First-principles data

[optPBE-vdW] BaPtZnGe2 (space group I-4m2, No. 119): DOS within ~0.2 eV of EF = 0.431 states/eV per atom
[r2SCAN+SOC] PtSe (space group R3m, No. 160), +3% biaxial strain in the (0001) plane, other dimensions held: DOS within ~0.2 eV of EF = 0.484 states/eV per atom, strain energy per atom = 27.60 meV/atom, average in-plane stress (tensile positive) = 6.964 GPa
[r²SCAN] ZnLaSn (space group P4/nmm, No. 129): DOS within ~0.2 eV of EF = 0.526 states/eV per atom, polarization-averaged intraband plasma energy = 3.756 eV, intraband plasma frequency ωp (E ∥ ab) = 4.096 eV, c-axis Drude plasma frequency = 2.964 eV, product of resistivity and electron mean free path, averaged over directions = 19.18 10⁻¹⁶ Ω m², basal-plane ρλ = 16.90 10⁻¹⁶ Ω m²
[r²SCAN] Ti4RuAlC2 (space group P-6m2, No. 187): DOS within ~0.2 eV of EF = 0.641 states/eV per atom
[OFR2] VWRuC (space group P-6m2, No. 187): DOS within ~0.2 eV of EF = 0.612 states/eV per atom
[HISS] MoCuNi2 (space group I4/mmm, No. 139): DOS within ~0.2 eV of EF = 0.562 states/eV per atom, ⟨vF⟩ = 3.527 10⁵ m/s
[HSE] LaCuSi (space group P-6m2, No. 187), on the lattice of LaZnSi (remark: doubtful: the cells may be in different spin or electronic states, so their differences needn't come from the stated change): DOS within ~0.2 eV of EF = 0.493 states/eV per atom
[GGA-PBEsol] ZrNb2Si2C5 (space group P3m1, No. 156): DOS within ~0.2 eV of EF = 0.341 states/eV per atom
[r²SCAN] Zr4LiZn3 (space group P4/mmm, No. 123): DOS within ~0.2 eV of EF = 0.646 states/eV per atom
[LDA (VWN)] Mo2Pd5Ir (space group Amm2, No. 38), +3.38% shear strain between [100] and [001]: DOS within ~0.2 eV of EF = 0.799 states/eV per atom
[r²SCAN] CoPt2NiSi2 (space group R3m, No. 160), -0.75% biaxial strain in the (0001) plane: DOS within ~0.2 eV of EF = 0.319 states/eV per atom, strain energy per atom = 1.287 meV/atom, average in-plane stress (tensile positive) = -1.964 GPa
[r²SCAN] NbB4 (space group Immm, No. 71), on the lattice of CrB4: DOS within ~0.2 eV of EF = 0.242 states/eV per atom
[r²SCAN] HfTiCu4In2 (space group P4/mmm, No. 123): DOS within ~0.2 eV of EF = 0.386 states/eV per atom
[r²SCAN] NiCuSb2 (space group P-3m1, No. 164), +2% biaxial strain in the (11-20) plane, other dimensions held: DOS within ~0.2 eV of EF = 0.365 states/eV per atom, ⟨vF⟩ = 7.524 10⁵ m/s, strain energy per atom = 9.741 meV/atom, average in-plane stress (tensile positive) = 4.037 GPa
[LDA] Cu3PtGa4 (space group P4/mmm) (remark: doubtful): DOS within ~0.2 eV of EF = 0.342 states/eV per atom
[r²SCAN] SrCd2PtPb (space group I4mm, No. 107): DOS within ~0.2 eV of EF = 0.525 states/eV per atom
[GGA-PBEsol] MgLuAu2Zn2 (space group P-3m1, No. 164): DOS within ~0.2 eV of EF = 0.405 states/eV per atom, GH = 35.18 GPa, E_VRH = 94.08 GPa, elastic modulus C11 = 181.1 GPa, elastic modulus C12 = 103.9 GPa, elastic modulus C13 = 57.48 GPa
[optPBE-vdW] Zr2CuSn (space group P4/mmm): DOS within ~0.2 eV of EF = 0.837 states/eV per atom, ⟨vF⟩ = 3.460 10⁵ m/s
[LDA (VWN)] MoPt (space group Pmma), +2.4% shear strain between [010] and [001]: DOS within ~0.2 eV of EF = 0.749 states/eV per atom, ⟨vF⟩ = 3.672 10⁵ m/s
[GGA-PBEsol] Ga2Al2N3As (space group Pmm2): DOS within ~0.2 eV of EF = 0.126 states/eV per atom
[GAM] WMoGe4 (space group C2/m, No. 12): DOS within ~0.2 eV of EF = 0.233 states/eV per atom
[HSE] PtLiZn (space group I4mm, No. 107), on the lattice of PtAuZn: DOS within ~0.2 eV of EF = 0.225 states/eV per atom, ⟨vF⟩ = 9.863 10⁵ m/s
[r2SCAN+SOC] CaAgSi3 (space group I4mm, No. 107): DOS within ~0.2 eV of EF = 0.204 states/eV per atom
[optB88-vdW] HfCrAg (space group P4/nmm, No. 129): DOS within ~0.2 eV of EF = 0.672 states/eV per atom